Computed values

Within PBEsol, for the best-conducting or the mean polarisation, MgO₈Ti₄ (#216) (wavelength: 633, thickness: 10) is found to have a photon energy at which transitions between bands give an ε2 of 1 for the best-conducting or the mean polarisation of 0.48 eV.
Within PBEsol+DMFT at 600 K with no U on the anions, paramagnetic, at long wavelengths, CaFe₂O₄ (calcium ferrite) (#227) is found to have a long-wave refractive index by DMFT of 1.90.
Ca₂InN₄Sb (#31) was studied in Boltzmann equation in the hybrid HSE06, where its share of the lattice thermal conductivity that is tunnelling between modes at 300 K by the Boltzmann equation in HSE06 equals 1.03 %, its ratio of the best direction's lattice thermal conductivity to the worst's at 300 K by the Boltzmann equation in HSE06 equals 1.85, its lattice thermal conductivity in HSE06 at 300 K in the worst direction equals 12.6 W/(m K), its mean width of the phonons, as a share of their frequency, at 300 K by the Boltzmann equation in HSE06 equals 0.91 % and its mean lattice thermal conductivity at 300 K by the Boltzmann equation in HSE06 equals 18.56 W/(m K).
Within strained cells' stresses (r2SCAN), Na3BP2 (P21/c) is found to have a longitudinal modulus, as AMSET was given it of 40 GPa.
Mg2ZrSn (P4/nmm) was studied in r2SCAN, from the optical spectrum, where its plasma energy of the free electrons equals 3.99 eV.
Within HSE, triclinic La₂O₉W₂ is found to have a calculated least direct gap of 4.51 eV.
Within r2SCAN+rVV10, Pd₂Rh₃ (#166) is found to have a spin polarisation of the current, negative for the minority spin of 0.00 %, a root-mean-square Fermi velocity of 4.53 10⁵ m/s, a lowest plasma frequency of any direction of 5.81 eV, a resistivity times mean free path of 5.4 10⁻¹⁶ Ω m², a resistivity times mean free path, along the best axis of 4.6 10⁻¹⁶ Ω m² and a resistivity times mean free path, along the worst axis of 8.1 10⁻¹⁶ Ω m².
Within r²SCAN, Zn4BeS5 (I-4) is found to have a calculated band gap of 3.24 eV.
Within phonons alone in PBEsol, with the spins held in order, at 300 K, Al₄Fe₇Ga (#164) is found to have a phonon-limited mean free path of electrons at 300 K of 7.8 nm and a phonon-limited resistivity at 300 K of 24.69 μΩ cm.
BeTe₂Zn (#115) (gap: HSE06, wavelength: 589, thickness: 500) was studied in an independent-particle absorption spectrum with spin-orbit coupling (r2SCAN, with HSE06's shift), where its calculated height of the onset of absorption above the band gap with spin-orbit coupling equals 0.66 eV, its refractive index at 589 nm with spin-orbit coupling equals 2.89 and its birefringence at 589 nm with spin-orbit coupling equals 0.017.
wurtzite-derived magnesium germanium nitride was studied in r2SCAN+rVV10, where its bulk modulus equals 165 GPa.
Within phonons alone in r2SCAN, at 300 K, BeOZr₃ (#63) is found to have a mean free path of electrons at 300 K in r2SCAN, with any correction for spin-orbit coupling of 2.4 nm and a phonon-limited resistivity at 300 K of 61.15 μΩ cm.